gas-phase ion-pair formation e⁻ + IrCp(NH3) → Ir(NH3)⁺ + Cp⁻ + e⁻ by r²SCAN-D4//ωB97X-D3(BJ) (remark: not checked against measurements) → thermochemical threshold energy at 0 K 8.86 eV
alpha-Al$_{2}$O$_{3}$ in #167, C$_{\mathrm{Al}}$–Ga$_{\mathrm{Al}}$ complex, charge +1, C1 symmetry, local vibrational mode: the 2nd highest of 3 by RPBE at r²SCAN's lattice (remark: its lab check passed, but had no case like this) → harmonic wavenumber 1368 cm-1